Calculated properties

## CdCoO3 (space group Pnma)
DFT-r2SCAN results
net magnetization: 0.00 μB/atom